Compound  Space group  Case  Functional  Remark  Result
O-adsorbed cubic TaN(100) (θ = 20.8 O/nm², initially adsorbate-free surface)  -  removal of one surface atom as NO(g), cell area 0.77 nm²  r2SCAN+rVV10  not checked against measurements; a rebuilt layer, which a real surface needn't reach; an upper bound; r2SCAN+rVV10's magnetism here may be an artefact; the slab may be too thin; the starting surface has a lower form  E_removal (easiest site found, any ligands from the surface) 8.95 eV
otherwise bare GaSb(110)  -  reaction AsH2* + H* → AsH* + H2(g) (elimination from an adsorbed fragment; the group's H leaves with the other site's H) at two bonded surface atoms (Ga-AsH2 and Sb-H), surface supercell of 1.58 nm²  HSE06-D3(BJ)//r2SCAN+rVV10  not checked against measurements; the path's product lies well above the lowest  backward barrier from the adsorbed products 1.03 eV
baddeleyite-type hafnium(IV) oxide  -  complex formed by Hf-site Ti and Hf-site Zr (Ti_Hf–Zr_Hf), -2 charge state, S = 1, near-C1 symmetry  PBEsol on HSE06 geometries  -  integrated spin density summed over all Hf sites 0.24 electrons; integrated spin density summed over all O sites 0.34 electrons; integrated spin density summed over all Ti sites 1.37 electrons; integrated spin density summed over all Zr sites 0.04 electrons
amorphous Si3N4 with 4.3 F and 4.3 NH per nm²  -  etch step ClF3(g) → ClF2 (on a further N) + F (on the site's own Si), with none of the surface's bonds parted (the first reaction of ClF3 near the Si-N back bond of (*N)SiF3; once the site has reacted with 2 HF), at a site with one Si that starts bonded to F at 1.57, F at 1.58, F at 1.58 and N at 1.67 Å, 1.16 nm² cell  rev-vdW-DF2//r2SCAN+rVV10  not checked against measurements; its edge-sharing tetrahedra may be unusually reactive; one patch of a glass that a learned potential made; one site of one small amorphous model; the product is barely a minimum; the surface is metastable, as it has a lower form  energy change on forming the product from the separated reactants -1.13 eV
low-density a-InGaZnO4 (ρ = 5.24 g/cm³)  -  O atom (neighbours Ga at 1.84 Å (which has 4 O), Ga at 1.97 Å (5 O), Zn at 2.03 Å (5 O), In at 2.64 Å (5 O); 2.25 Å from the defect) at an O vacancy (charge +2; the missing O was bonded to 1 In and 2 Ga; nearest metals Ga at 2.0 Å, In at 2.6 Å, Zn at 2.8 Å, Ga at 2.8 Å and Ga at 3.2 Å), convolved with a 1 eV broadening function, energies calibrated on the observed peak of ZnO  r2SCAN with a full core hole  not checked against measurements; a learned potential made the glass; includes a lasting rearrangement of the glass  O K-edge σ_abs at peak 1 of 2 1.19 Mb; oxygen K-edge photoabsorption cross section at peak 2 of 2 0.81 Mb
pristine Rh(111)  -  N atom (bonded to 2 H and C, and to Rh of the surface) of intact adsorbed tBuNH2, adsorbate coverage of 1.01 per nm²  RPBE ΔSCF on r2SCAN+rVV10 geometries  not checked against measurements  core-level N 1s binding-energy shift (relative to N bonded to 2 H and C in gaseous tBuNH2, after adding the adsorbate-free surface's work function) 0.04 eV
CH2N(CH)CH2CH2N adsorbed on CoSi2(110) exposing both Co and Si atoms  -  -  optB88-vdW//rev-vdW-DF2  the same calculation in rev-vdW-DF2 missed its lab check  energy of formation from CH4(g), NH3(g) and H2(g) 3.55 eV
H-passivated Ge(111) surface with one H bonded to each top-layer Ge  -  band of the rock of CH3 bonded to Si (the highest in wavenumber of 3 such; 3 modes per cell) at the reacting site after the step Ge-H* + SiMe3(NMe2) → Ge-SiMe3* + HNMe2, simulation cell of 1.2 nm²  DFT-PBEsol  not checked against measurements; the product may have lower forms  absolute IR intensity A per cell (E-field perpendicular to the surface) 74 km/mol
monoanion [AsO(C2H4NO2)2(OH)2]⁻ in water solution  -  trigonal bipyramidal, singlet, ligand bound by 2 amine N; ligand, in any protonation state: glycinate  B3LYP-D4/C-PCM with no outer waters  -  As–N(amine) bond length 2.088 angstrom; r(As-oxo) 1.657 angstrom; As–O(hydroxide) bond distance 1.745 angstrom
4H-carborundum  #186  complex formed by Si-site Mg and C-site N (Mg_Si–N_C), lowest formation energy configuration for each q  DFT (r2SCAN)  not checked against measurements  donor level (+/0) above Ev 0.05 eV; pressure dependence of the (+1/0) level above EV, d(ET − EV)/dP 0 meV/GPa; rate of change with pressure of EC − ET for the (+1/0) level 3 meV/GPa
Si(100)-(2×1) slab with one NH2 at the same end of every dimer in a row and one H at the opposite end  -  Si atom (in ClH2Si; bonded to 2 H and Cl, and to N of the surface) of the adsorbed product of the step N-H* + SiH2Cl2 → N-SiH2Cl* + HCl, adsorbate coverage of 0.85 per nm²  r2SCAN on r2SCAN+rVV10 geometries  the product may have lower forms  atoms-in-molecules (AIM) charge on Si in the ground state 2.80 e; Q_Bader of Si (final state, incl. core-hole charge) 2.25 e; adsorbate's uptake of Bader electrons in response to core ionisation (overstates the charge transfer) 0.40
Zr(C3H2O4)(OH)(H2O)4⁺ (aq)  -  distorted pentagonal bipyramidal, singlet, ligand bound by 2 carboxyl O; ligand, in any protonation state: malonate  ωB97M-V/SMD//B3LYP-D4 with no outer waters  -  Zr-O(carboxyl) bond order (Wiberg) 0.57; Zr–hydroxido Wiberg BO 1.08; minimum Zr–water Wiberg bond order 0.31; largest Zr–water Wiberg bond order 0.35